Simulation summary

## Ni₃Sn₂S₂ (#166)
GGA-PBE results
density: 6.72 g/cm³
formation energy with respect to competing phases: -18 meV/atom
cohesive energy E_c: 4.20 eV atom⁻¹
DOS(E_F): 0.53 per eV per atom
lab value: density = 6.97 g/cm³ (rhombohedral, calculated from X-ray cell)

## U₃P₂S (#164)
r2SCAN meta-GGA results
calculated VBM–CBM gap: 0.0 eV

## Be₄In₃Al₅S₁₆ (#1)
r2SCAN meta-GGA results
density: 2.95 g/cm³
formation energy with respect to competing phases: 15 meV/atom
cohesive energy E_c: 4.23 eV atom⁻¹

## BaRhF₈ (#2)
r2SCAN meta-GGA results
enthalpy of formation: -2.2 eV atom⁻¹

## SrLa₂Ti₂O₇ (#139), double counting: following, kelvin: 600
PBEsol+DMFT at 600 K, paramagnetic results
gap in the paramagnetic DMFT spectral function: 0.0 eV
DMFT mass enhancement: 1.6
DMFT Sommerfeld coefficient C_el/T per formula unit: 21.1 mJ/(mol K²)
largest screened local moment along one axis from paramagnetic DMFT: 0.3 μB
maximum instantaneous local moment along a single axis (DMFT): 1.32 μB

## Bi₂NbO₅Cl (#8)
HSE06+D3 results
calculated minimum direct band gap: 4.36 eV
density: 7.54 g/cm³
formation energy with respect to competing phases: 74 meV/atom

## Fe₂O₃·2H₂O (#5)
GGA-PBE results
enthalpy of formation: -1.1 eV atom⁻¹

## NaNiF₄ (#36)
r2SCAN meta-GGA results
density: 3.63 g/cm³
formation energy with respect to competing phases: 35 meV/atom
cohesive energy E_c: 3.87 eV atom⁻¹
DOS(E_F): 0.15 per eV per atom

## Ra₂MnSiO₆ (#26)
r2SCAN+U results
maximum local magnetic moment: 2.49 μB
μ_0M_s: 0.00 T
energy change from FM to the most stable non-FM ordering: -127 meV per magnetic atom

## MgSiF₆ (#148)
DD-r2SCANH results
difference between the lowest direct and fundamental band gaps (E_dir − E_g) in DD-r2SCANH: 0.00 eV

## TmAgTe₂ (#10)
HSE06 hybrid DFT results
remark: 4f levels left out
calculated minimum direct band gap: 1.71 eV

## NiAs-type IrSb
r2SCAN meta-GGA results
magnetic moment per atom: 0.0 μB per atom

## BeCr₂O₄ (#227)
r2SCAN+U results
calculated minimum direct band gap: 3.23 eV

## Ba₂CoMnO₆ (#51)
r2SCAN+U results
enthalpy of formation: -2.2 eV atom⁻¹

## Re₂Rh₂Ir (#160)
r2SCAN meta-GGA results
rigidity modulus: 173 GPa
modulus of elasticity in tension: 444 GPa

## NaFeF3 (Cmcm)
r2SCAN+rVV10 results
density: 3.95 g/cm³
formation energy with respect to competing phases: 27 meV/atom
cohesive energy E_c: 4.38 eV atom⁻¹